## hydroxylated m-HfO2(-111) with terminal and bridging OH coverages of 2.3 and 2.3 nm⁻², surface Hf atom (bonded to 5 O, and to F of the adsorbate; 2.0 Å below the adsorbate-free surface's top heavy atom) beside reacted NF3 (split into FN (on O) and 2 × F (on Hf)), coverage 0.76 per nm²
HSE06 ΔSCF on r²SCAN+rVV10 geometries results
remark: its lab check passed, but had no case like this; other products may be lower; less sure for a transition metal in a compound
Hf 4f7/2 core-level shift with respect to the substrate line: 0.44 eV